Simulation summary

FrUZrTe5 [Pmma] by r2SCAN+rVV10 => electrons per atom (filled shells, U 6d) 2.5, electrons per atom (filled shells, U 5f) 3.0, band centre from the Fermi level (filled shells, U 5f) -0.63 eV, electrons per atom (filled shells, Zr 4d) 3.0, band centre from the Fermi level (filled shells, Zr 4d) -2.53 eV, electrons per atom (filled shells, Te 5s) 1.8
C10H11CrNO2 [P2_1/m] by r2SCAN+rVV10 => electrons per atom (filled shells, N 2p) 2.8, band centre from the valence band top (filled shells, N 2p) -5.67 eV, electrons per atom (filled shells, H 1s) 0.6, band centre from the valence band top (filled shells, H 1s) -6.33 eV, electrons per atom (filled shells, Cr 3d) 5.1, band centre from the valence band top (filled shells, Cr 3d) -1.63 eV
Zr3Ag2Ga4 [C2/m] by r²SCAN => electrons per atom (filled shells, Ga 4p) 2.4, band centre from the Fermi level (filled shells, Ga 4p) -3.02 eV
MgCu2P4 [Fddd] by r²SCAN => electrons per atom (filled shells, Cu 3d) 9.7, band centre from the valence band top (filled shells, Cu 3d) -3.22 eV, electrons per atom (filled shells, P 3p) 3.9, band centre from the valence band top (filled shells, P 3p) -4.55 eV
RhPtGe2 [Pmn2_1] by r²SCAN => electrons per atom (filled shells, Rh 4d) 8.4, band centre from the Fermi level (filled shells, Rh 4d) -2.95 eV, electrons per atom (filled shells, Pt 5d) 8.9, band centre from the Fermi level (filled shells, Pt 5d) -4.31 eV, electrons per atom (filled shells, Ge 4s) 1.4, band centre from the Fermi level (filled shells, Ge 4s) -9.31 eV
BaPd6Sb4 [P-6m2] by r²SCAN => electrons per atom (filled shells, Sb 5p) 3.5, band centre from the Fermi level (filled shells, Sb 5p) -3.77 eV
Sr4Ti3Nb2O15 [R-3m] by r²SCAN => electrons per atom (filled shells, Ti 3d) 2.0, band centre from the valence band top (filled shells, Ti 3d) -3.31 eV, electrons per atom (filled shells, Nb 4d) 2.5, band centre from the valence band top (filled shells, Nb 4d) -3.99 eV, electrons per atom (filled shells, O 2p) 5.0, band centre from the valence band top (filled shells, O 2p) -2.33 eV
HgZr4(PO4)6 [R-3] by r²SCAN => electrons per atom (filled shells, O 2p) 5.0, band centre from the valence band top (filled shells, O 2p) -2.72 eV
Ni9Ga2Te [P4/mmm] by r²SCAN => electrons per atom (filled shells, Ni 3d) 8.9, band centre from the Fermi level (filled shells, Ni 3d) -2.01 eV, electrons per atom (filled shells, Ga 4s) 1.3, band centre from the Fermi level (filled shells, Ga 4s) -7.53 eV, electrons per atom (filled shells, Ga 4p) 2.5, band centre from the Fermi level (filled shells, Ga 4p) -4.37 eV
Ca6SiBi2 [P-62m] by r2SCAN+rVV10 => electrons per atom (filled shells, Si 3p) 4.3, band centre from the Fermi level (filled shells, Si 3p) -1.92 eV, electrons per atom (filled shells, Bi 6s) 1.8, band centre from the Fermi level (filled shells, Bi 6s) -11.13 eV, electrons per atom (filled shells, Bi 6p) 4.9, band centre from the Fermi level (filled shells, Bi 6p) -2.60 eV
Ba3CeMgS6 [R-3c] by r2SCAN+rVV10 => electrons per atom (filled shells, Ba 5p) 6.0, band centre from the valence band top (filled shells, Ba 5p) -11.68 eV, electrons per atom (filled shells, Ce 5d) 2.2, electrons per atom (filled shells, Ce 4f) 1.0, band centre from the valence band top (filled shells, Ce 4f) -0.71 eV, electrons per atom (filled shells, S 3p) 5.1
PtAg2Zn3 [Cmmm] by r²SCAN => electrons per atom (filled shells, Pt 5d) 9.4, band centre from the Fermi level (filled shells, Pt 5d) -3.42 eV, electrons per atom (filled shells, Ag 4d) 9.9, band centre from the Fermi level (filled shells, Ag 4d) -5.37 eV, electrons per atom (filled shells, Zn 3d) 10, band centre from the Fermi level (filled shells, Zn 3d) -7.70 eV